{"compound": "a bilayer of GaSe-type GaInS2 (S-In-Ga-S from the bottom) on SnSe2 in AbC BaaB stacking", "system": "sites lettered from the bottom, anions in capitals, strained to a common lattice", "method": "HSE06-D3(BJ) on r2SCAN+rVV10 geometries", "remark": "not checked against measurements; sensitive to the layer spacing, which this method didn't relax", "energy relative to AbC AccA stacking [meV per unit cell]": 5.14}
{"compound": "bilayer of GaSe-type GaInSe2 (Se-In-Ga-Se from the bottom) on ZrSe2 in AbC CbbC stacking", "system": "stacking written from the bottom layer up, anion sites capitalized, lattice mismatch fully accommodated by strain", "method": "LDA", "remark": "not checked against measurements", "energy relative to AbC AccA stacking [meV per unit cell]": 71.42, "interlayer spacing between the facing atomic planes [Å]": 3.518, "electrostatic potential step (vacuum above minus below) [mV]": 435.7}
{"compound": "bilayer of GaSe-type GaInS2 (S-Ga-In-S from the bottom) on ZrS2 midway between AbC AccA and AbC BaaB stacking", "system": "stacking written from the bottom layer up, anion sites capitalized, lattice mismatch fully accommodated by strain", "method": "r2SCAN+rVV10", "remark": "not checked against measurements", "energy relative to AbC AccA stacking [meV per unit cell]": 18.76, "interlayer spacing between the facing atomic planes [Å]": 3.205, "electrostatic potential step (vacuum above minus below) [mV]": -392.9}